Relaxed structures from a DFT study of Si on C's site near the interface of SiO2 on the polar faces of 4H-SiC (model 3)

They can include metastable forms and reference structures, such as a clean host or a free molecule. Learned potentials proposed many of the starting structures, and made any amorphous part.

A periodic cell (C90H8O62Si120, charge +1, net moment 1 μB), relaxed in r2SCAN:
280
Lattice="11.0972 0 0 -0.4268 11.089 0 -0.2774 0.1456 26.3739" pbc="T T T"
Si 8.11 0.791 0.431
C 7.127 3.767 0.618
C 4.11 4.508 0.617
C 3.282 7.481 0.561
C 5.482 9.629 0.603
C 0.133 0.047 0.74
C 4.968 1.544 0.701
C 10.215 3.083 0.73
C 1.185 5.255 0.744
C 6.323 6.722 0.733
C 1.968 2.2 0.761
C 9.316 5.964 0.765
C 0.351 8.179 0.779
C 8.566 8.949 0.786
C 2.45 10.406 0.812
Si 10.013 1.341 1.346
Si 3.693 2.787 1.266
Si 8.862 4.243 1.297
Si 5.839 5.005 1.284
Si 2.876 5.766 1.276
Si 8.041 7.181 1.333
Si 4.996 7.935 1.262
Si 4.198 10.885 1.273
Si 6.586 2.143 1.381
Si 0.776 3.556 1.357
Si -0.092 6.469 1.362
Si 2.046 8.66 1.357
Si 10.262 9.457 1.407
Si 7.109 10 1.412
Si 1.69 0.544 1.621
C 9.779 1.293 3.232
C 6.724 2.038 3.23
C 3.733 2.773 3.181
C 0.771 3.514 3.24
C 8.864 4.241 3.192
C 5.872 4.986 3.177
C 2.897 5.744 3.181
C -0.086 6.467 3.242
C 8.03 7.219 3.216
C 5.022 7.95 3.171
C 2.055 8.673 3.245
C 4.186 10.891 3.186
C 10.197 9.434 3.276
C 7.175 10.14 3.256
C 1.641 0.549 3.408
Si 8.46 2.521 3.838
Si 2.473 4.02 3.849
Si 7.589 5.477 3.833
Si 4.594 6.228 3.828
Si 6.308 0.295 3.853
Si 3.364 1.053 3.897
Si 0.352 1.807 3.937
Si 5.435 3.28 3.852
Si 10.577 4.746 3.861
Si 1.621 6.955 3.873
Si 9.74 7.702 3.877
Si 6.729 8.414 3.868
Si 3.755 9.171 3.857
Si 0.787 9.893 3.947
Si 8.902 10.655 3.87
C 6.315 0.296 5.738
C 8.451 2.516 5.73
C 5.452 3.267 5.733
C 2.476 4.009 5.742
C 7.59 5.477 5.726
C 4.6 6.223 5.723
C 6.731 8.423 5.748
C 3.753 9.176 5.75
C 3.347 1.05 5.776
C 0.345 1.794 5.8
C 10.582 4.744 5.751
C 1.622 6.957 5.761
C 9.73 7.7 5.764
C 0.775 9.906 5.815
C 8.882 10.651 5.758
Si 1.629 0.555 6.419
Si 9.729 1.288 6.388
Si 6.738 2.026 6.356
Si 3.752 2.779 6.385
Si 0.771 3.522 6.4
Si 8.876 4.247 6.362
Si 5.879 4.994 6.36
Si 2.9 5.73 6.384
Si -0.085 6.47 6.394
Si 8.022 7.2 6.375
Si 5.024 7.938 6.38
Si 2.054 8.673 6.415
Si 10.156 9.419 6.415
Si 7.17 10.149 6.375
Si 4.186 10.895 6.391
C 6.731 2.021 8.232
C 8.881 4.25 8.238
C 5.873 4.99 8.239
C 1.617 0.556 8.303
C 9.727 1.282 8.258
C 3.743 2.775 8.258
C 0.771 3.519 8.28
C 2.894 5.729 8.269
C -0.081 6.477 8.279
C 8.024 7.203 8.253
C 5.019 7.935 8.262
C 2.046 8.677 8.299
C 10.155 9.422 8.301
C 7.168 10.141 8.257
C 4.173 10.893 8.266
Si 7.165 3.756 8.843
Si 10.999 0.059 8.938
Si 8.019 0.783 8.868
Si 5.013 1.538 8.88
Si 2.049 2.285 8.93
Si 10.156 3.006 8.883
Si 4.162 4.493 8.898
Si 1.19 5.244 8.923
Si 9.309 5.98 8.89
Si 6.318 6.715 8.878
Si 3.316 7.441 8.932
Si 8.454 8.916 8.926
Si 5.455 9.658 8.891
Si 2.467 10.403 8.925
Si 0.339 8.198 8.952
C 8.008 0.77 10.736
C 7.167 3.756 10.703
C -0.11 0.066 10.843
C 5 1.536 10.758
C 2.05 2.291 10.833
C 10.153 2.995 10.758
C 4.151 4.492 10.787
C 1.182 5.245 10.818
C 9.323 5.984 10.771
C 6.323 6.716 10.752
C 3.304 7.435 10.837
C 8.461 8.905 10.834
C 5.447 9.65 10.77
C 2.458 10.407 10.812
C 0.341 8.211 10.869
Si 6.727 2.023 11.29
Si 8.885 4.248 11.32
Si 5.88 4.987 11.319
Si 1.61 0.561 11.447
Si 9.671 1.294 11.434
Si 0.744 3.519 11.422
Si 8.029 7.16 11.446
Si 5.028 7.92 11.401
Si 7.16 10.137 11.39
Si 4.173 10.891 11.393
Si 3.766 2.781 11.477
Si 2.877 5.705 11.487
Si -0.082 6.481 11.474
Si 2.053 8.699 11.501
Si 10.153 9.439 11.522
C 6.719 2.001 13.098
C 8.908 4.258 13.14
C 5.86 4.991 13.133
C 1.607 0.593 13.326
C 0.712 3.524 13.299
C 5.03 7.885 13.273
C 7.142 10.112 13.258
C 4.185 10.884 13.268
C 9.616 1.304 13.355
C 2.868 5.682 13.444
C -0.06 6.492 13.391
C 8.031 7.114 13.371
C 2.081 8.727 13.434
C 3.795 2.785 13.454
C 10.155 9.465 13.482
Si 6.317 0.33 13.757
Si 0.242 1.801 13.85
Si 3.362 1.027 13.922
Si 8.286 2.657 13.868
Si 5.651 3.303 13.9
Si 10.516 4.764 13.896
Si 7.539 5.269 13.893
Si 4.636 6.143 13.877
Si 6.742 8.357 13.852
Si 1.652 7.001 14.045
Si 9.717 7.689 14.026
Si 3.854 9.165 13.97
Si 8.777 10.666 13.999
Si 2.392 3.92 14.051
Si 0.805 9.998 14.073
C 7.167 3.731 15.118
O 6.402 0.523 15.371
O 3.421 0.844 15.544
O 0.091 1.876 15.462
O 10.211 4.828 15.526
O 4.853 5.934 15.488
H 9.705 7.659 15.509
O 6.701 8.258 15.477
O 4.219 9.147 15.603
O 8.444 10.686 15.63
O 2.053 3.646 15.684
O 1.77 7.203 15.681
O 1.003 10.25 15.718
H 7.174 3.724 16.203
Si 7.082 11.103 16.428
Si 1.016 2.655 16.529
Si 5.543 8.749 16.501
Si 2.39 0.174 16.595
Si 10.512 4.882 17.112
Si 4.701 6.048 17.085
Si 1.857 6.762 17.237
O 1.705 1.454 17.344
O 6.297 9.955 17.285
O 7.835 1.262 17.376
O 0.009 3.434 17.528
O 0.576 5.885 17.512
O 3.166 5.873 17.501
O 5.199 7.537 17.512
O 5.502 4.87 17.828
O 2.705 10.535 17.816
O 9.316 5.469 18.037
O 1.82 7.862 18.423
Si 7.557 1.66 18.889
O 7.022 3.174 19.037
Si 5.709 4.099 19.229
Si 9.595 6.278 19.441
O 10.492 7.645 19.422
Si 2.538 10.541 19.425
O 6.476 0.662 19.595
O 8.98 1.508 19.646
O 4.44 3.183 19.653
Si 0.89 8.224 19.712
O 1.113 9.838 19.833
O 8.134 6.714 19.947
O 3.774 9.607 19.915
O 3.038 0.94 20.082
O 5.988 5.194 20.384
O 10.337 5.212 20.425
O 5.816 7.848 20.411
Si 6.746 6.575 20.74
Si 3.837 2.172 20.779
Si 4.741 8.904 20.99
Si 6.265 0.551 21.205
Si 9.102 1.552 21.241
O 1.343 7.627 21.167
O 5.051 1.519 21.644
O 9.491 3.025 21.71
O 5.581 10.116 21.679
O 10.206 0.496 21.782
O 2.924 3.018 21.814
Si 10.295 4.408 21.82
O 7.64 1.121 21.863
O 3.815 8.089 22.028
O 2.77 5.67 22.076
O 7.105 6.512 22.324
Si 2.46 7.251 22.274
O 0.655 4.132 22.434
Si 2.252 4.239 22.626
O 9.466 5.286 22.876
O 8.933 9.555 23.23
Si 9.613 11.018 23.275
Si 8.163 6.012 23.421
O 2.03 7.562 23.851
O 8.991 0.842 24.083
O -0.085 11.136 24.074
O 2.594 4.222 24.233
O 7.181 2.604 24.288
O 8.738 7.256 24.264
Si 8.178 8.735 24.397
O 5.782 11.162 24.375
O 6.566 8.729 24.496
Si 7.491 1.073 24.62
O 5.121 3.941 24.645
O 7.443 5.149 24.557
O 4.008 9.05 24.626
O 4.104 6.355 24.753
Si 3.196 7.693 25.017
Si 6.659 3.881 25.117
Si 3.841 4.787 25.115
Si 5.397 9.719 25.083
Si 0.876 0.424 25.542
O 1.401 2 25.723
O 8.663 9.393 25.791
O 1.798 10.574 25.759
H 4.723 1.71 25.979
H 9.98 3.196 26.007
H 0.851 5.376 26.02
H 9.072 6.141 26.049
H 6.077 6.851 26.012
H 0.065 8.338 26.056

A periodic cell (C90H8O62Si120, charge +1, net moment 1 μB), relaxed in r2SCAN:
280
Lattice="11.0972 0 0 -0.4268 11.089 0 -0.2774 0.1456 26.3739" pbc="T T T"
C 3.301 7.479 0.549
Si 8.188 0.769 0.621
C 7.145 3.762 0.603
C 4.13 4.503 0.599
C 5.496 9.657 0.588
C 4.95 1.55 0.68
C 6.341 6.723 0.743
C 0.125 0.059 0.821
C 1.959 2.215 0.797
C 10.212 3.06 0.781
C 1.189 5.249 0.756
C 9.32 5.957 0.783
C 0.357 8.178 0.801
C 8.59 8.918 0.833
C 2.428 10.415 0.769
Si 4.186 10.894 1.244
Si 6.572 2.137 1.333
Si 3.691 2.785 1.259
Si 8.867 4.231 1.314
Si 5.858 4.995 1.271
Si 2.892 5.758 1.262
Si 5.011 7.937 1.252
Si 2.057 8.663 1.337
Si 0.778 3.554 1.391
Si -0.083 6.466 1.373
Si 8.048 7.152 1.389
Si 10.065 1.344 1.502
Si 10.28 9.457 1.452
Si 7.107 9.917 1.452
Si 1.706 0.543 1.639
C 6.747 2.021 3.205
C 3.745 2.773 3.181
C 8.873 4.235 3.212
C 5.887 4.979 3.173
C 2.911 5.742 3.175
C 5.037 7.95 3.168
C 2.068 8.676 3.237
C 4.19 10.888 3.171
C 9.812 1.3 3.342
C 0.781 3.517 3.272
C -0.078 6.464 3.255
C 8.039 7.205 3.256
C 10.21 9.431 3.313
C 7.191 10.128 3.28
C 1.66 0.55 3.43
Si 6.314 0.29 3.848
Si 5.452 3.269 3.841
Si 4.608 6.221 3.823
Si 3.38 1.053 3.903
Si 8.47 2.52 3.865
Si 2.489 4.021 3.856
Si 10.587 4.744 3.882
Si 7.597 5.463 3.853
Si 1.635 6.955 3.87
Si 9.754 7.696 3.902
Si 6.736 8.399 3.892
Si 3.765 9.171 3.853
Si 8.921 10.649 3.912
Si 0.386 1.812 3.99
Si 0.806 9.893 3.963
C 6.324 0.293 5.738
C 5.465 3.262 5.73
C 7.598 5.472 5.743
C 4.612 6.221 5.722
C 3.362 1.048 5.784
C 0.368 1.795 5.842
C 8.456 2.515 5.753
C 2.489 4.009 5.751
C 10.591 4.741 5.77
C 1.633 6.956 5.763
C 9.741 7.695 5.785
C 6.74 8.419 5.766
C 3.764 9.175 5.75
C 0.788 9.905 5.832
C 8.891 10.645 5.789
Si 1.647 0.553 6.439
Si 9.741 1.288 6.407
Si 6.744 2.023 6.365
Si 3.765 2.778 6.389
Si 0.786 3.526 6.42
Si 8.884 4.245 6.38
Si 5.886 4.989 6.364
Si 2.911 5.729 6.387
Si -0.073 6.467 6.406
Si 8.031 7.194 6.39
Si 5.03 7.935 6.387
Si 2.065 8.671 6.422
Si 10.169 9.414 6.434
Si 7.177 10.147 6.389
Si 4.197 10.893 6.395
C 6.736 2.018 8.241
C 5.878 4.987 8.245
C 1.627 0.553 8.319
C 9.734 1.282 8.275
C 3.751 2.774 8.264
C 0.781 3.521 8.297
C 8.888 4.249 8.254
C 2.901 5.728 8.275
C -0.072 6.477 8.291
C 8.031 7.201 8.265
C 5.024 7.932 8.269
C 2.054 8.674 8.307
C 10.164 9.42 8.316
C 7.172 10.14 8.269
C 4.181 10.89 8.272
Si -0.091 0.058 8.949
Si 8.024 0.783 8.878
Si 5.019 1.536 8.886
Si 2.058 2.285 8.94
Si 10.163 3.006 8.896
Si 7.17 3.754 8.851
Si 4.168 4.492 8.904
Si 1.198 5.244 8.934
Si 9.317 5.98 8.9
Si 6.323 6.713 8.885
Si 3.322 7.439 8.939
Si 8.46 8.915 8.935
Si 5.46 9.656 8.898
Si 2.475 10.4 8.934
Si 0.347 8.197 8.962
C 8.011 0.771 10.745
C 7.168 3.756 10.71
C 5.002 1.535 10.765
C 2.055 2.291 10.841
C 10.157 2.995 10.769
C 4.154 4.492 10.794
C 1.186 5.246 10.827
C 9.327 5.984 10.781
C 6.326 6.716 10.759
C 3.307 7.435 10.844
C 8.464 8.904 10.842
C 5.451 9.65 10.776
C 2.461 10.405 10.82
C -0.106 0.066 10.853
C 0.345 8.211 10.877
Si 6.73 2.023 11.297
Si 8.887 4.247 11.326
Si 5.882 4.987 11.325
Si 9.674 1.295 11.441
Si 0.749 3.519 11.428
Si 5.031 7.921 11.405
Si 7.162 10.137 11.395
Si 4.174 10.89 11.397
Si 1.613 0.561 11.453
Si 3.769 2.781 11.484
Si 2.879 5.705 11.492
Si -0.079 6.481 11.481
Si 8.031 7.16 11.453
Si 2.057 8.698 11.507
Si 10.156 9.438 11.528
C 6.719 2.002 13.105
C 8.907 4.258 13.145
C 5.859 4.992 13.139
C 1.607 0.594 13.331
C 0.714 3.525 13.305
C 5.03 7.889 13.276
C 7.142 10.112 13.263
C 4.184 10.885 13.27
C 9.617 1.305 13.362
C 2.866 5.685 13.448
C -0.061 6.492 13.397
C 8.03 7.115 13.379
C 2.08 8.728 13.439
C 3.796 2.787 13.462
C 10.153 9.464 13.486
Si 6.314 0.329 13.756
Si 3.361 1.028 13.925
Si 0.242 1.802 13.854
Si 8.286 2.658 13.874
Si 5.65 3.304 13.906
Si 10.515 4.763 13.897
Si 7.539 5.27 13.898
Si 4.633 6.148 13.873
Si 6.741 8.358 13.857
Si 1.649 7.004 14.049
Si 9.717 7.689 14.032
Si 3.853 9.168 13.972
Si 8.777 10.668 14.003
Si 2.392 3.923 14.056
Si 0.801 9.998 14.073
C 7.166 3.734 15.124
O 6.388 0.513 15.37
O 3.416 0.84 15.547
O 0.089 1.88 15.466
O 10.204 4.823 15.525
O 4.84 5.953 15.486
H 9.705 7.659 15.515
O 6.698 8.264 15.484
O 4.215 9.152 15.605
O 8.44 10.69 15.635
O 2.052 3.65 15.691
O 1.757 7.212 15.686
O 0.987 10.252 15.717
H 7.172 3.731 16.209
Si 7.073 11.103 16.422
Si 1.013 2.66 16.533
Si 5.537 8.756 16.503
Si 2.376 0.173 16.59
Si 10.498 4.881 17.109
Si 4.678 6.066 17.077
Si 1.835 6.771 17.24
O 1.702 1.456 17.345
O 6.295 9.96 17.291
O 7.81 1.282 17.353
O 0.006 3.438 17.532
O 0.553 5.895 17.512
O 3.147 5.885 17.503
O 5.184 7.548 17.517
O 5.473 4.875 17.802
O 2.679 10.514 17.807
O 9.292 5.469 18.023
O 1.796 7.86 18.435
Si 7.502 1.69 18.853
O 6.972 3.197 19.022
Si 5.651 4.113 19.207
Si 9.588 6.256 19.436
O 10.466 7.636 19.438
Si 2.498 10.536 19.411
O 6.425 0.687 19.558
O 8.916 1.548 19.628
O 4.386 3.186 19.616
Si 0.864 8.217 19.724
O 1.081 9.832 19.834
O 3.756 9.638 19.919
O 2.961 0.951 20.033
O 8.13 6.648 19.989
O 5.914 5.21 20.361
O 10.386 5.173 20.361
O 5.825 7.867 20.39
Si 3.753 2.181 20.729
Si 6.71 6.564 20.738
Si 4.74 8.915 20.968
Si 6.175 0.58 21.154
Si 9.036 1.608 21.213
O 1.336 7.631 21.176
O 4.944 1.504 21.607
O 5.591 10.139 21.641
O 9.479 3.051 21.71
O 10.054 0.497 21.777
O 7.51 1.265 21.844
O 2.852 3.029 21.763
Si 10.307 4.43 21.786
O 3.824 8.094 22.008
O 2.775 5.674 22.056
O 7.015 6.479 22.331
Si 2.469 7.254 22.267
O 0.639 4.172 22.469
Si 2.246 4.253 22.62
O 9.443 5.353 22.758
O 8.905 9.588 23.315
Si 9.299 11.165 23.312
Si 8.132 5.993 23.378
O 2.07 7.55 23.851
Si 7.683 0.948 24.095
O -0.012 0.325 24.186
O 2.656 4.207 24.205
O 8.711 7.228 24.215
O 7.343 2.514 24.337
O 5.811 11.188 24.298
Si 8.183 8.701 24.439
O 7.506 5.066 24.515
O 6.579 8.744 24.545
O 5.186 3.883 24.632
O 4.03 9.063 24.623
O 4.158 6.34 24.74
Si 3.245 7.682 25.009
Si 6.732 3.799 25.097
Si 3.908 4.761 25.094
Si 5.417 9.773 25.053
O 8.403 0.553 25.517
Si 0.752 0.506 25.586
O 1.683 10.628 25.726
O 1.335 2.058 25.76
O 8.747 9.18 25.867
H 4.707 1.713 25.957
H 0.845 5.352 26.033
H 6.125 6.858 26.024
H 9.979 3.121 26.062
H 9.052 6.144 26.066
H 0.05 8.349 26.079

A periodic cell (C90H8O62Si120, charge +2), relaxed in r2SCAN:
280
Lattice="11.0972 0 0 -0.4268 11.089 0 -0.2774 0.1456 26.3739" pbc="T T T"
Si 8.101 0.797 0.423
C 7.125 3.776 0.617
C 4.108 4.517 0.617
C 3.279 7.489 0.562
C 5.477 9.635 0.604
C 0.124 0.055 0.738
C 4.968 1.55 0.7
C 10.217 3.089 0.731
C 1.183 5.263 0.744
C 6.32 6.73 0.732
C 1.967 2.202 0.755
C 9.315 5.973 0.763
C 0.347 8.187 0.779
C 8.565 8.954 0.78
C 2.443 10.414 0.809
Si 10.002 1.353 1.349
Si 3.693 2.801 1.268
Si 8.858 4.253 1.295
Si 5.835 5.014 1.284
Si 2.874 5.777 1.276
Si 8.036 7.189 1.331
Si 4.991 7.943 1.262
Si 4.194 10.893 1.274
Si 6.585 2.157 1.381
Si 0.774 3.57 1.359
Si -0.096 6.478 1.361
Si 2.04 8.666 1.357
Si 10.255 9.465 1.408
Si 7.104 10.011 1.407
Si 1.68 0.553 1.623
C 9.775 1.3 3.234
C 6.722 2.045 3.229
C 3.73 2.78 3.181
C 0.771 3.52 3.24
C 8.863 4.248 3.192
C 5.87 4.993 3.178
C 2.895 5.751 3.182
C -0.088 6.474 3.243
C 8.028 7.226 3.216
C 5.02 7.957 3.172
C 2.052 8.68 3.246
C 4.183 10.898 3.188
C 10.194 9.442 3.277
C 7.173 10.146 3.255
C 1.637 0.556 3.409
Si 8.457 2.53 3.84
Si 7.586 5.485 3.833
Si 4.591 6.236 3.83
Si 6.305 0.302 3.853
Si 3.362 1.06 3.898
Si 0.348 1.815 3.939
Si 5.431 3.289 3.853
Si 2.471 4.029 3.852
Si 10.573 4.755 3.861
Si 1.618 6.963 3.874
Si 9.736 7.71 3.877
Si 6.726 8.422 3.868
Si 3.752 9.178 3.857
Si 0.784 9.899 3.949
Si 8.897 10.662 3.871
C 6.312 0.302 5.739
C 8.449 2.523 5.733
C 5.449 3.274 5.734
C 2.474 4.016 5.745
C 7.588 5.484 5.727
C 4.598 6.229 5.725
C 6.729 8.429 5.749
C 3.344 1.056 5.777
C 0.343 1.801 5.803
C 10.581 4.75 5.752
C 1.62 6.963 5.763
C 9.728 7.706 5.765
C 3.751 9.182 5.751
C 0.773 9.912 5.818
C 8.879 10.657 5.76
Si 1.627 0.561 6.421
Si 9.726 1.294 6.39
Si 6.736 2.031 6.358
Si 3.749 2.784 6.387
Si 0.769 3.528 6.402
Si 8.874 4.253 6.364
Si 5.877 5 6.362
Si 2.898 5.736 6.386
Si -0.086 6.476 6.395
Si 8.02 7.207 6.377
Si 5.023 7.944 6.383
Si 2.052 8.679 6.417
Si 10.155 9.425 6.417
Si 7.168 10.155 6.377
Si 4.184 10.9 6.392
C 6.728 2.027 8.234
C 8.878 4.258 8.241
C 5.87 4.997 8.241
C 1.614 0.563 8.306
C 9.724 1.289 8.261
C 3.74 2.782 8.261
C 0.769 3.526 8.284
C 2.891 5.735 8.272
C -0.083 6.484 8.282
C 8.022 7.21 8.255
C 5.016 7.94 8.265
C 2.043 8.683 8.302
C 10.153 9.428 8.304
C 7.165 10.147 8.26
C 4.17 10.899 8.268
Si 7.164 3.761 8.846
Si 10.997 0.064 8.942
Si 8.017 0.788 8.872
Si 5.011 1.542 8.884
Si 2.048 2.291 8.935
Si 10.154 3.011 8.887
Si 4.16 4.498 8.903
Si 1.189 5.25 8.928
Si 9.309 5.987 8.894
Si 6.317 6.721 8.882
Si 3.314 7.447 8.937
Si 8.453 8.922 8.93
Si 5.453 9.662 8.895
Si 2.465 10.408 8.929
Si 0.338 8.204 8.957
C 8.004 0.776 10.739
C 7.163 3.763 10.705
C -0.113 0.073 10.847
C 4.995 1.543 10.762
C 2.046 2.298 10.836
C 10.15 3.001 10.762
C 4.147 4.499 10.791
C 1.178 5.252 10.822
C 9.321 5.991 10.775
C 6.32 6.723 10.756
C 3.3 7.442 10.841
C 8.458 8.911 10.838
C 5.443 9.656 10.774
C 2.453 10.414 10.815
C 0.338 8.219 10.873
Si 6.721 2.032 11.297
Si 8.878 4.257 11.328
Si 5.874 4.996 11.326
Si 9.665 1.303 11.443
Si 0.739 3.528 11.43
Si 5.021 7.928 11.409
Si 7.153 10.145 11.398
Si 4.167 10.899 11.401
Si 1.605 0.57 11.455
Si 3.761 2.79 11.487
Si 2.872 5.714 11.496
Si -0.086 6.49 11.484
Si 8.023 7.168 11.455
Si 2.049 8.708 11.51
Si 10.148 9.447 11.532
C 6.717 2.005 13.103
C 8.906 4.262 13.145
C 5.858 4.996 13.138
C 1.604 0.6 13.332
C 0.709 3.53 13.303
C 5.027 7.888 13.278
C 7.139 10.115 13.263
C 4.182 10.889 13.273
C 9.613 1.309 13.36
C 2.865 5.687 13.449
C -0.063 6.498 13.398
C 8.029 7.118 13.377
C 2.078 8.733 13.438
C 3.793 2.791 13.46
C 10.152 9.471 13.487
Si 6.312 0.336 13.768
Si 3.357 1.033 13.933
Si 0.237 1.809 13.861
Si 8.279 2.666 13.881
Si 5.647 3.31 13.911
Si 10.511 4.772 13.909
Si 7.534 5.275 13.905
Si 4.631 6.148 13.89
Si 6.736 8.362 13.863
Si 9.714 7.696 14.039
Si 3.85 9.172 13.981
Si 8.771 10.673 14.011
Si 2.387 3.928 14.064
Si 1.649 7.011 14.057
Si 0.801 10.006 14.085
C 7.161 3.739 15.126
O 6.401 0.531 15.377
O 0.084 1.885 15.469
O 10.197 4.831 15.531
O 4.852 5.934 15.496
H 9.7 7.667 15.52
O 6.696 8.261 15.485
O 3.416 0.848 15.551
O 4.218 9.154 15.608
O 8.437 10.692 15.637
O 2.047 3.65 15.689
O 1.773 7.217 15.687
O 0.999 10.258 15.723
H 7.167 3.732 16.212
Si 7.077 11.111 16.442
Si 1.009 2.662 16.541
Si 5.538 8.754 16.513
Si 2.386 0.179 16.608
Si 10.501 4.889 17.121
Si 4.695 6.05 17.097
Si 1.852 6.77 17.245
O 1.7 1.461 17.35
O 6.293 9.961 17.291
O 7.829 1.273 17.382
O 0.002 3.442 17.534
O 0.567 5.896 17.501
O 3.158 5.874 17.5
O 5.191 7.541 17.518
O 5.497 4.873 17.835
O 2.7 10.538 17.824
O 9.307 5.477 18.043
O 1.815 7.866 18.431
Si 7.55 1.668 18.898
O 7.017 3.181 19.045
Si 5.702 4.104 19.241
Si 9.585 6.287 19.448
O 10.486 7.65 19.423
Si 2.531 10.546 19.435
O 6.472 0.667 19.602
O 8.975 1.514 19.65
O 4.433 3.188 19.661
Si 0.881 8.23 19.719
O 1.106 9.844 19.838
O 8.124 6.725 19.95
O 3.768 9.614 19.921
O 3.031 0.946 20.087
O 5.981 5.201 20.393
O 10.326 5.218 20.431
O 5.805 7.854 20.412
Si 6.737 6.585 20.744
Si 3.831 2.176 20.787
Si 4.733 8.91 20.997
Si 6.26 0.555 21.211
Si 9.097 1.558 21.245
O 1.333 7.63 21.172
O 5.046 1.523 21.651
O 9.484 3.03 21.716
O 5.575 10.12 21.688
O 10.204 0.502 21.782
O 2.918 3.02 21.823
Si 10.287 4.413 21.824
O 7.637 1.122 21.873
O 3.807 8.095 22.035
O 2.766 5.674 22.081
O 7.099 6.529 22.328
Si 2.453 7.254 22.274
O 0.646 4.14 22.44
Si 2.243 4.244 22.628
O 9.454 5.286 22.884
O 8.936 9.555 23.229
Si 9.612 11.02 23.27
Si 8.155 6.02 23.422
O 2.025 7.562 23.855
O 8.992 0.837 24.092
O -0.086 11.14 24.072
O 2.585 4.229 24.238
O 7.189 2.616 24.285
O 8.734 7.259 24.272
Si 8.178 8.739 24.395
O 5.772 11.175 24.375
O 6.567 8.743 24.502
Si 7.488 1.08 24.606
O 7.424 5.166 24.561
O 4.004 9.057 24.628
O 5.113 3.933 24.651
O 4.107 6.36 24.757
Si 3.195 7.696 25.012
Si 6.654 3.888 25.11
Si 3.837 4.792 25.109
Si 5.393 9.729 25.077
Si 0.87 0.427 25.537
O 1.402 2.005 25.729
O 8.669 9.393 25.792
O 1.797 10.587 25.761
H 4.721 1.719 25.978
H 9.985 3.199 26.008
H 0.85 5.383 26.019
H 9.068 6.152 26.047
H 6.075 6.858 26.011
H 0.059 8.346 26.056
